Task: estimate the harmonic transition-state theory on RPBE//rev-vdW-DF2 result for the reaction SiCH3* + H* → CH4* + Si* on Ir(111).
Answer: log₁₀(k1/s⁻¹), forward step, per site with θ = 1 for each adsorbed reactant, T = 200 °C -10.0, log₁₀(k1/s⁻¹), forward step, per site with θ = 1 for each adsorbed reactant, T = 300 °C -6.0, log₁₀(k1/s⁻¹), forward step, per site with θ = 1 for each adsorbed reactant, T = 400 °C -3.2 and log10 of the reverse rate constant in s⁻¹ at 300 °C, per site at unit coverages -0.8

Task: estimate the harmonic transition-state theory on r2SCAN+rVV10//rev-vdW-DF2 result for the cleavage of adsorbed TaNCl into adsorbed TaCl and one N adatom on the N-terminated (101̄1) face of epsilon-TaN (remark: the same calculation in rev-vdW-DF2 missed its lab check on barriers; the saddle has no imaginary mode on a rigid slab).
Answer: log10(k1/s⁻¹), forward step, T = 200 °C -3.0, log10(k1/s⁻¹), forward step, T = 300 °C -0.2, log10(k1/s⁻¹), forward step, T = 400 °C 1.8 and log10 of the reverse rate constant in s⁻¹ at 300 °C, per site at unit coverages 8.4